compound & space group & theory & result & experiment \\
\hline
MnHf6Te2 & No. 189 & r2SCAN meta-GGA & μ0M 0.14 T; P(EF) 7 % & - \\
Cu2MgMn3O8 & P4332 & r2SCAN+U & μ0M 0.73 T & CuMg0.5Mn1.5O4 (alloy, spinel, Fd-3m): saturation moment per atom 0.546 μB (4.2 K, treated at 700 C in N2, cooled very slowly) \\
Ni3Co3Nb2 & No. 47 & r2SCAN meta-GGA & μ0M 0.089 T; P(EF) -89 % & - \\
Ni14CoV & No. 38 & r2SCAN meta-GGA & μ0M 0.63 T; P(EF) -68 % & - \\
V3Tl2NaF12 & No. 166 & r2SCAN+U & μ0M 0.25 T & - \\
Cs3ScU2Te6 & C2/m & r2SCAN+rVV10 & μ0M 0.15 T & - \\
Pu2TcAu & P4/mmm & r2SCAN meta-GGA & μ0M 1.36 T; P(EF) 75 % & - \\
Zr5Cu4Zn & P4/mmm & r2SCAN meta-GGA & μ0M 0.19 T; P(EF) -3 % & - \\
KYFeCl6 & C2 & r2SCAN+U+rVV10 & μ0M 0.18 T & - \\
UYCs2Se4 & No. 10 & r2SCAN+rVV10 & μ0M 0.13 T & - \\
USrKCl6 & No. 163 & r2SCAN+U & μ0M 0.11 T & - \\
Ag2Ca2Ba3 & No. 12 & r2SCAN meta-GGA & μ0M 0.012 T; P(EF) -2 % & - \\
MoSc3O7 & No. 20 & r2SCAN+U & μ0M 0.093 T & - \\
InCuLa2 & No. 123 & r2SCAN meta-GGA & μ0M 0.054 T; P(EF) 15 % & - \\
Mg6CuCaO8 & No. 123 & r2SCAN+U & μ0M 0.073 T; P(EF) -100 % & - \\
Rb2NaHgF6 & I4/m & r2SCAN meta-GGA & μ0M 0.069 T & - \\
Tl2CaCoF6 & R-3m & r2SCAN+U & μ0M 0.22 T & - \\
VLiNa2Br6 & No. 146 & r2SCAN+U+rVV10 & μ0M 0.090 T & - \\
Fe2Ni5 & C2/c & r2SCAN meta-GGA & μ0M 1.46 T; P(EF) -67 % & - \\
BaNpS3 & Pnma & r2SCAN+rVV10 & μ0M 0.25 T & - \\
PuCs3Cl7 & No. 8 & r2SCAN+U & μ0M 0.11 T & - \\
NiMn3 & No. 225 & r2SCAN meta-GGA & μ0M 1.03 T; P(EF) -10 % & - \\
InAu2La8 & No. 12 & r2SCAN meta-GGA & μ0M 0.062 T; P(EF) 2 % & - \\
C30H24CoN4O8 & P-1 & r2SCAN+rVV10 & μ0M 0.055 T & - \\